{"compound": "K3Cu3Th2S7", "space_group": "Cmcm, No. 63", "method": "DFT-r2SCAN", "E above hull [meV atom⁻¹]": 0.0, "cohesion energy [eV per atom]": 4.65, "calculated density [g/cc]": 4.66, "spin-orbit-corrected formation energy per atom [eV per atom]": -1.533}
{"compound": "neodymium metaphosphate (NdP3O9)", "space_group": "C2221, No. 20", "method": "DFT-r2SCAN", "electron occupation of the 5d subshell per neodymium atom": 1.1, "centroid of the occupied Nd 5d PDOS (E_VBM = 0) [eV]": -3.69, "electron occupation of the 3p subshell per phosphorus atom": 1.1, "centroid of the occupied P 3p PDOS (E_VBM = 0) [eV]": -5.87, "electron occupation of the 2p subshell per oxygen atom": 5.0, "centroid of the occupied O 2p PDOS (E_VBM = 0) [eV]": -2.98}
{"compound": "Sr3Pt2Ge2", "space_group": "Immm", "method": "DFT-r2SCAN", "wavelength at the reflectance minimum [nm]": 740, "minimum reflectance of the dip [%]": 49}
{"compound": "Hf2RhPt", "space_group": "Cmcm, No. 63", "method": "DFT-r2SCAN", "average Bader charge of Hf [e]": 1.78, "average Bader charge of Rh [e]": -1.40, "average Bader charge of Pt [e]": -2.17}
{"compound": "Rb2LiRh3F12", "space_group": "R-3m, No. 166", "method": "DFT-r2SCAN", "EFG asymmetry parameter η at the Rh site": 0.12}
{"compound": "BeAl2S4", "space_group": "I-42m", "method": "DFT-HSE06", "calculated band gap [eV]": 4.00}
{"compound": "Sc2TiRh5B2", "space_group": "P4/mbm, No. 127", "method": "DFT-r2SCAN", "ε″ (interband, 0.5 eV)": 50, "ε″ (interband, 0.75 eV)": 50, "ε″ (interband, 1 eV)": 30, "ε″ (interband, 1.25 eV)": 21, "ε″ (interband, 1.5 eV)": 18, "ε″ (interband, 2 eV)": 17}
{"compound": "V6SiSb", "space_group": "Pm-3, No. 200", "method": "DFT-r2SCAN", "reflectivity (450 nm) [%]": 58, "reflectivity (550 nm) [%]": 59, "reflectivity (633 nm) [%]": 63, "reflectivity (650 nm) [%]": 63}
{"compound": "Cs2RbUCl6", "space_group": "Pmmn", "method": "r2SCAN+U shifted to the HSE06 gap", "long-wavelength limit of the optical refractive index n_∞": 1.61, "ion-clamped dielectric constant": 2.58, "real part of the complex refractive index at 589 nm": 1.64, "double refraction at long wavelengths": 0.005, "589 nm birefringence": 0.006, "absorption threshold for vertical transitions at α = 1 μm⁻¹ [eV]": 2.96}
{"compound": "Rb3PmEr2S6", "space_group": "C2/m, No. 12", "method": "r2SCAN+rVV10", "remark": "4f levels left out", "E above hull [meV atom⁻¹]": 4, "calculated density [g/cc]": 4.75}
{"compound": "Cu2MgTiSe4", "space_group": "I-42m, No. 121", "method": "DFT-r2SCAN", "magnitude of the Mg quadrupole coupling constant [MHz]": 1.92, "highest NQR transition frequency for Mg [MHz]": 0.576, "zz component of the Ti electric-field-gradient tensor in its principal axis system [×10²¹ V/m²]": -0.107, "EFG asymmetry parameter η at the Ti site": 0.00, "magnitude of the Ti quadrupole coupling constant [MHz]": 0.637, "highest NQR transition frequency for Ti [MHz]": 0.136}
{"compound": "Ag2HfF7", "space_group": "C2/c", "method": "DFT-r2SCAN", "calculated minimum direct band gap [eV]": 0.49, "calculated band gap with SOC [eV]": 0.33}